r2SCAN gives Sn₃GeO₈ in Immm, orthorhombic a mean electron mass of 0.22 electron masses. revPBE+D3(BJ) gives AuBr in P42/ncm (-0.75% uniaxial strain along [100]) a mean electron mass of 0.62 electron masses. LDA predicts that MgZnSe₂ in P3m1, trigonal has a mean electron mass of 0.11 electron masses. PBE predicts that LuTaO₄ (lutetium orthotantalate) in P2₁, monoclinic (remark: doubtful) has a mean electron mass of 2.03 electron masses. PBEsol gives 24R-carborundum a mean electron mass of 0.45 electron masses. Experiment gives SiC (phase not stated) an electron mass of 0.6 m_e (mean value). LDA gives InGaAl₂Se₆ in Cm, monoclinic (under biaxial strain of -1.2% in the (001) plane) a mean electron mass of 0.20 electron masses. PBEsol gives w-boron nitride in P6₃mc, hexagonal a mean electron mass of 0.40 electron masses. PBEsol predicts that Sn3Ge3N8 in Pm has a mean electron mass of 0.17 electron masses.